{"formula": "clean tungsten (110) versus OH-terminated amorphous HfO2 (6.7 OH/nm²)", "case": "initial uptake of tetrakis(dimethylamido)hafnium after the inhibitor hexamethyldisilazane (100 Pa; a layer with a one-molecule gap in each cell wherever it stays), precursor pressure at the surface 10 Pa", "xc": "transition-state theory on rev-vdW-DF2//r2SCAN+rVV10 (no better than guessing on published processes)", "remark": "this method missed its lab check on sticking probabilities; first steps on ideal surfaces, not a film's selectivity; one patch of a glass that a learned potential made; this approach missed its lab check on selectivity", "log10 of the uptake selectivity for W(110) over HfO2 (ratio of rates) at 150 °C": -0.4, "log10 of the uptake selectivity for W(110) over HfO2 (ratio of rates) at 250 °C": -2.2, "log10 of the uptake selectivity for W(110) over HfO2 (ratio of rates) at 350 °C": -3.4}